We ran G0W0@HSE06 on K2PdH4 (I4/mmm) (start: HSE06) and found that its excess of the least direct gap over the band gap by G0W0 from HSE06 is 0.00 eV.